Task: estimate the r²SCAN result for Sc3AlInN5 [Cmcm, no. 63].
Answer: theoretical band gap 0.9 eV